DFT results

| formula | space group | system | theory | calculated smallest direct gap [eV] |
|---|---|---|---|---|
| RbKNb$_2$O$_6$ | P4/mmm, No. 123 | -1.6% [001] uniaxial strain | DFT-PBE | 1.508 |
| Hf$_2$ZrTiO$_8$ | P-42m, No. 111 | under biaxial strain of +2.4% in the (001) plane, other dimensions fixed | HSEsol | 5.013 |